Simulation summary

cubic Si4Ge3C (P-43m) / DFT-LDA / mean atomic volume: 17.5 Å³ per atom
beta-AlGaO3 (100), 17.7 Å thick / HSE06@PBE / ionization potential (IP): 8.42 eV
BaSrF2Cl2 (Imma) / DFT (PBEsol) / orientationally averaged effective hole mass (harmonic average): 1.431 m_0
GaAs (110), 4.1 Å thick / HSE06@PBE / ionization potential (IP): 5.63 eV; vs measured: ionisation energy = 5.5 eV (zinc blende, single crystal, (110) face, cleaved in UHV)
ZnSnO3 (C2/m) / SevenNet-0+D3(BJ) (machine-learned potential) / arithmetic mean of the Voigt and Reuss shear moduli: 55.81 GPa / Hill Young's modulus EH: 142.8 GPa / νH: 0.279 / speed of sound (longitudinal, polycrystalline): 5.521 km s⁻¹ / polycrystalline transverse sound velocity: 3.056 km s⁻¹ / θD from the mean sound velocity: 432.2 K
hexagonal Sn3Ba (P63/mmc), neutral Sn vacancy defect, supercell of 24 atoms / DFT (PBEsol) / DOS within ~0.4 eV of EF: 0.439 states/eV per atom
Ta3Ge2Si4, (001)-cut slab, ~13 Å thick ({0001} of the parent hexagonal lattice) / SCAN / DOS within ~0.2 eV of EF: 0.575 states/eV per atom
hexagonal BN (P-6m2), Ge-for-B substitution (site 2 of 2), 1 of 18 replaced / rev-vdW-DF2 / cell parameter a: 2.528 Å / unit-cell parameter c: 7.109 Å / mean dopant-site bond length (CN = 3): 1.810 Å / ΔV/V (per-atom volumes): 11.27 %
orthorhombic ordered W0.5Mo0.5 (Cmmm) / optB88-vdW / DOS within ~0.2 eV of EF: 0.558 states/eV per atom / average band velocity magnitude at EF: 7.655 10⁵ m/s
wurtzite BP / DFT (PBE) / ΔHf: -0.42 eV/atom; vs measured: BP (cubic, F-43m): formation enthalpy = -0.598 eV/atom (298 K)
orthorhombic ZnTi2Si (Pmmm) / AM05 / mean atomic volume: 14.3 Å³ per atom
orthorhombic NiCo2Si6 (Immm) / DFT-LDA / ΔHf: -0.60 eV/atom
orthorhombic ordered Si0.5Ge0.5O2 (C2221) / r2SCAN meta-GGA / me*: 0.51 m_0
cubic Sn3Ce (Pm-3m) / r²SCAN+D3(BJ) (remark: doubtful) / average band velocity magnitude at EF: 2.995 10⁵ m/s
hexagonal-diamond Ge (10-10) (P63/mmc), 17.3 Å thick hydrogen-passivated film / DFT (PBEsol) / electron affinity χ: 3.82 eV
rhombohedral NbAlCSi (R3m) / DFT (PBEsol) / DOS within ~0.4 eV of EF: 0.291 states/eV per atom